{"compound": "Lu3Ni4Ir2B3", "space_group": "C222", "method": "DFT (r2SCAN)", "spin polarisation of the current, negative for the minority spin [%]": 0.0, "lowest plasma frequency of any direction [eV]": 1.83, "highest plasma frequency of any direction [eV]": 2.11, "resistivity times mean free path [10⁻¹⁶ Ω m²]": 34.8, "resistivity times mean free path, along the best axis [10⁻¹⁶ Ω m²]": 30.9, "resistivity times mean free path, along the worst axis [10⁻¹⁶ Ω m²]": 41.8}
{"compound": "Fe2BeSi", "space_group": "I4/mmm", "method": "DFT (r2SCAN)", "spin polarisation of the current, negative for the minority spin [%]": 0.0, "lowest plasma frequency of any direction [eV]": 5.00, "highest plasma frequency of any direction [eV]": 6.54, "resistivity times mean free path [10⁻¹⁶ Ω m²]": 7.6, "resistivity times mean free path, along the best axis [10⁻¹⁶ Ω m²]": 5.3, "resistivity times mean free path, along the worst axis [10⁻¹⁶ Ω m²]": 9.7}
{"compound": "TiO", "space_group": "Pm-3m", "method": "DFT (r2SCAN)", "spin polarisation of the current, negative for the minority spin [%]": 7, "lowest plasma frequency of any direction [eV]": 3.78, "highest plasma frequency of any direction [eV]": 3.78, "resistivity times mean free path [10⁻¹⁶ Ω m²]": 12.6, "resistivity times mean free path, along the best axis [10⁻¹⁶ Ω m²]": 12.6, "resistivity times mean free path, along the worst axis [10⁻¹⁶ Ω m²]": 12.6}
{"compound": "Ca2PdH5", "space_group": "Immm", "method": "r²SCAN+rVV10", "spin polarisation of the current, negative for the minority spin [%]": 0.0, "root-mean-square Fermi velocity [10⁵ m/s]": 8.88, "lowest plasma frequency of any direction [eV]": 0.38, "resistivity times mean free path [10⁻¹⁶ Ω m²]": 30.2, "resistivity times mean free path, along the best axis [10⁻¹⁶ Ω m²]": 14.4, "highest plasma frequency of any direction [eV]": 5.96}
{"compound": "NbIr2B2", "space_group": "Cc", "method": "DFT (r2SCAN)", "spin polarisation of the current, negative for the minority spin [%]": 0.0, "lowest plasma frequency of any direction [eV]": 1.88, "highest plasma frequency of any direction [eV]": 2.91, "resistivity times mean free path [10⁻¹⁶ Ω m²]": 23.8, "resistivity times mean free path, along the best axis [10⁻¹⁶ Ω m²]": 17.8, "resistivity times mean free path, along the worst axis [10⁻¹⁶ Ω m²]": 40.4}
{"compound": "NdTmSbTe3", "space_group": "Pmm2", "method": "r²SCAN+rVV10", "spin polarisation of the current, negative for the minority spin [%]": 0.0, "root-mean-square Fermi velocity [10⁵ m/s]": 14.33, "lowest plasma frequency of any direction [eV]": 0.64, "resistivity times mean free path [10⁻¹⁶ Ω m²]": 29.5, "resistivity times mean free path, along the best axis [10⁻¹⁶ Ω m²]": 19.3, "highest plasma frequency of any direction [eV]": 6.10}
{"compound": "SrYS2", "space_group": "P4/nmm", "method": "DFT (PBE)", "spin polarisation of the current, negative for the minority spin [%]": 0.0}
{"compound": "Rb2K2I", "space_group": "P-3m1", "method": "r²SCAN+rVV10", "spin polarisation of the current, negative for the minority spin [%]": 0.0, "root-mean-square Fermi velocity [10⁵ m/s]": 6.55, "lowest plasma frequency of any direction [eV]": 0.43, "resistivity times mean free path [10⁻¹⁶ Ω m²]": 41.8, "resistivity times mean free path, along the best axis [10⁻¹⁶ Ω m²]": 28.4, "resistivity times mean free path, along the worst axis [10⁻¹⁶ Ω m²]": 733.8}
{"compound": "Ba4Pd3Si5", "space_group": "P-6m2", "method": "DFT (r2SCAN)", "spin polarisation of the current, negative for the minority spin [%]": 0.0, "lowest plasma frequency of any direction [eV]": 1.08, "highest plasma frequency of any direction [eV]": 2.50, "resistivity times mean free path [10⁻¹⁶ Ω m²]": 30.2, "resistivity times mean free path, along the best axis [10⁻¹⁶ Ω m²]": 23.7, "resistivity times mean free path, along the worst axis [10⁻¹⁶ Ω m²]": 66.8}
{"compound": "LaPt3B", "space_group": "P4mm", "method": "DFT (r2SCAN)", "spin polarisation of the current, negative for the minority spin [%]": 0.0, "lowest plasma frequency of any direction [eV]": 3.60, "highest plasma frequency of any direction [eV]": 3.60, "resistivity times mean free path [10⁻¹⁶ Ω m²]": 32.8, "resistivity times mean free path, along the best axis [10⁻¹⁶ Ω m²]": 31.8, "resistivity times mean free path, along the worst axis [10⁻¹⁶ Ω m²]": 33.2}
{"compound": "Pd3Zn4", "space_group": "Immm", "method": "r²SCAN+rVV10", "spin polarisation of the current, negative for the minority spin [%]": 0.0, "root-mean-square Fermi velocity [10⁵ m/s]": 10.13, "lowest plasma frequency of any direction [eV]": 5.68, "resistivity times mean free path [10⁻¹⁶ Ω m²]": 11.3, "resistivity times mean free path, along the best axis [10⁻¹⁶ Ω m²]": 8.4, "resistivity times mean free path, along the worst axis [10⁻¹⁶ Ω m²]": 16.9}
{"compound": "SbTe2", "space_group": "P-3m1", "method": "DFT (r2SCAN)", "spin polarisation of the current, negative for the minority spin [%]": 0.0, "lowest plasma frequency of any direction [eV]": 3.88, "highest plasma frequency of any direction [eV]": 4.67, "resistivity times mean free path [10⁻¹⁶ Ω m²]": 18.9, "resistivity times mean free path, along the best axis [10⁻¹⁶ Ω m²]": 17.4, "resistivity times mean free path, along the worst axis [10⁻¹⁶ Ω m²]": 22.8}
{"compound": "KRh2As2", "space_group": "I4/mmm", "method": "r²SCAN+rVV10", "spin polarisation of the current, negative for the minority spin [%]": 0.0, "root-mean-square Fermi velocity [10⁵ m/s]": 5.80, "lowest plasma frequency of any direction [eV]": 1.57, "resistivity times mean free path [10⁻¹⁶ Ω m²]": 24.6, "resistivity times mean free path, along the best axis [10⁻¹⁶ Ω m²]": 17.6, "resistivity times mean free path, along the worst axis [10⁻¹⁶ Ω m²]": 117.1}
{"compound": "PtTaTe5", "space_group": "Cmcm", "method": "r²SCAN+rVV10", "spin polarisation of the current, negative for the minority spin [%]": 0.0, "root-mean-square Fermi velocity [10⁵ m/s]": 7.27, "lowest plasma frequency of any direction [eV]": 0.92, "resistivity times mean free path [10⁻¹⁶ Ω m²]": 40.2, "resistivity times mean free path, along the best axis [10⁻¹⁶ Ω m²]": 22.9, "resistivity times mean free path, along the worst axis [10⁻¹⁶ Ω m²]": 293.5}
{"compound": "CsGa7", "space_group": "R-3m", "method": "DFT (r2SCAN)", "spin polarisation of the current, negative for the minority spin [%]": 0.0, "lowest plasma frequency of any direction [eV]": 0.96, "highest plasma frequency of any direction [eV]": 3.04, "resistivity times mean free path [10⁻¹⁶ Ω m²]": 49.6, "resistivity times mean free path, along the best axis [10⁻¹⁶ Ω m²]": 35.8, "resistivity times mean free path, along the worst axis [10⁻¹⁶ Ω m²]": 212.9}
{"compound": "Ni4P11", "space_group": "Cm", "method": "DFT (r2SCAN)", "spin polarisation of the current, negative for the minority spin [%]": 0.0, "lowest plasma frequency of any direction [eV]": 1.90, "highest plasma frequency of any direction [eV]": 2.30, "resistivity times mean free path [10⁻¹⁶ Ω m²]": 31.8, "resistivity times mean free path, along the best axis [10⁻¹⁶ Ω m²]": 28.3, "resistivity times mean free path, along the worst axis [10⁻¹⁶ Ω m²]": 41.3}